DFT results

Formula; Symmetry; System; Method; Remark; Result
KAlHF3; Pmmm, No. 47; -; r2SCAN+rVV10; -; "density 2.73 g/cm³; energy above competing phases 27 meV/atom; cohesive energy 4.42 eV/atom"
Cs3LiAg2Te3; Cmcm, No. 63; -; r2SCAN+rVV10; -; "density 5.05 g/cm³; energy above competing phases 18 meV/atom; cohesive energy 2.90 eV/atom"
1T-HfSe2; -; temperature: 300; Boltzmann equation in PET-MAD, on a structure that the potential relaxed and DFT didn't; -; "mean lattice thermal conductivity at 300 K by the Boltzmann equation in a learned potential 6.11 W/(m K); lattice thermal conductivity in its best direction at 300 K by the Boltzmann equation in a learned potential 8.77 W/(m K); lattice thermal conductivity in its worst direction at 300 K by the Boltzmann equation in a learned potential 0.78 W/(m K); ratio of the best direction's lattice thermal conductivity to the worst's at 300 K by the Boltzmann equation in a learned potential 11.23; mean lattice thermal conductivity with one isotope of each element at 300 K by the Boltzmann equation in a learned potential 6.17 W/(m K); mean width of the phonons, as a share of their frequency, at 300 K by the Boltzmann equation in a learned potential 3.4 %"
KAu2P; P4/nmm, No. 129; -; r2SCAN+rVV10; -; volume 24.5 Å³/atom
Ti2InC; P63/mmc; -; r2SCAN with the coupling to phonons; -; Sommerfeld coefficient γ in r2SCAN 2.97 mJ/(mol K²)
Ho2CuSb4; P42/nmc, No. 137; -; PBEsol; -; PBEsol gap of the bands other than f, at the valence in the Hubbard-I limit 0.0 eV
KInSe2; I-42d, No. 122; -; r²SCAN; -; net moment 0.00 μB/atom
Li5NBr2; P4/mmm, No. 123; -; r2SCAN+rVV10; -; net moment 0.00 μB/atom
K2LiCuF6; Fm-3m, No. 225; -; a learned potential, quasi-harmonic to first order, on a structure that the potential relaxed and DFT didn't; -; "mean linear thermal expansion at 300 K by a learned potential 30.7 10⁻⁶/K; mean Grüneisen parameter at 300 K by a learned potential 1.74; thermal pressure coefficient at 300 K by a learned potential 5.06 MPa/K; thermal expansion along a at 300 K by a learned potential 30.7 10⁻⁶/K; thermal expansion along b at 300 K by a learned potential 30.7 10⁻⁶/K; thermal expansion along c at 300 K by a learned potential 30.7 10⁻⁶/K"
RbNi3HgS2; R-3m, No. 166; -; r²SCAN; the magnetic order is undecided; net moment 0.00 μB/atom
SrB6; Pm-3m; -; r²SCAN; -; volume 10.5 Å³/atom
Cs2(CN)(N3); Pnma, No. 62; -; HSE06; -; computed least direct gap 5.64 eV